{"formula": "yttrium rhodium oxide (YRhO₃)", "sg": "#15", "xc": "r²SCAN", "energy separation between the two highest valence bands [eV]": 0.01}
{"formula": "C₆H₁₆F₂N₂O₆SU", "sg": "#2", "xc": "r2SCAN+rVV10", "energy separation between the two highest valence bands [eV]": 0.00}
{"formula": "Sr3Er2UAs6", "sg": "C2/m", "xc": "r2SCAN+rVV10", "energy separation between the two highest valence bands [eV]": 0.01}
{"formula": "potassium gold sulfide (KAuS₃)", "sg": "#15", "xc": "r2SCAN+rVV10", "energy separation between the two highest valence bands [eV]": 0.28}
{"formula": "rubidium strontium cadmium telluride (Rb₂SrCd₂Te₄)", "sg": "#12", "xc": "r2SCAN+rVV10", "energy separation between the two highest valence bands [eV]": 0.04}
{"formula": "cesium lithium palladium fluoride (CsLiPdF₆)", "sg": "#149", "xc": "r²SCAN", "energy separation between the two highest valence bands [eV]": 0.01}
{"formula": "Na2AlBr5", "sg": "Cmcm", "xc": "r2SCAN+rVV10", "energy separation between the two highest valence bands [eV]": 0.00}
{"formula": "mercury beryllium selenide (HgBeSe₂)", "sg": "#115", "xc": "r²SCAN", "energy separation between the two highest valence bands [eV]": 0.00}
{"formula": "C₁₂H₁₁N₂O₈V", "sg": "#11", "xc": "r2SCAN+rVV10", "energy separation between the two highest valence bands [eV]": 0.37}
{"formula": "Ca2Ga2Se2S3", "sg": "P-3m1", "xc": "r2SCAN+rVV10", "energy separation between the two highest valence bands [eV]": 0.00}
{"formula": "rubidium cerium silver telluride (Rb₂CeAg₂Te₄)", "sg": "#12", "xc": "r2SCAN+rVV10", "energy separation between the two highest valence bands [eV]": 0.29}
{"formula": "K₂CaSi₄O₁₀", "sg": "#2", "xc": "r²SCAN", "energy separation between the two highest valence bands [eV]": 0.01}
{"formula": "La2O2Se", "sg": "I4/mmm", "xc": "r²SCAN", "energy separation between the two highest valence bands [eV]": 0.00}
{"formula": "Ta2Co2InSb", "sg": "I-42d", "xc": "r²SCAN", "energy separation between the two highest valence bands [eV]": 0.00}
{"formula": "cesium cerium chloride (CsCeCl₅)", "sg": "#15", "xc": "r2SCAN+rVV10", "energy separation between the two highest valence bands [eV]": 0.00}
{"formula": "BeCN₂", "sg": "#122", "xc": "r²SCAN", "energy separation between the two highest valence bands [eV]": 0.02}
{"formula": "barium gallium titanium oxide (Ba₃Ga₂TiO₈)", "sg": "#164", "xc": "r²SCAN", "energy separation between the two highest valence bands [eV]": 0.00}
{"formula": "BaLu₂Si₃O₁₀", "sg": "#11", "xc": "r²SCAN", "energy separation between the two highest valence bands [eV]": 0.00}
{"formula": "KHgAlF6", "sg": "P-31c", "xc": "r²SCAN", "energy separation between the two highest valence bands [eV]": 0.00}
{"formula": "ordered Ga₀.₇₅Al₀.₂₅P", "sg": "#121", "xc": "r²SCAN", "energy separation between the two highest valence bands [eV]": 0.00}
{"formula": "C6H16Cl2GeP2", "sg": "C2/c", "xc": "r2SCAN+rVV10", "energy separation between the two highest valence bands [eV]": 0.00}
{"formula": "rubidium lead bromide (Rb₂PbBr₄)", "sg": "#55", "xc": "r2SCAN+rVV10", "energy separation between the two highest valence bands [eV]": 0.38}
{"formula": "CH₃O₃", "sg": "#14", "xc": "r2SCAN+rVV10", "energy separation between the two highest valence bands [eV]": 0.05}
{"formula": "yttrium bismuth sulfide (Y₃BiS₆)", "sg": "#148", "xc": "r2SCAN+rVV10", "energy separation between the two highest valence bands [eV]": 0.43}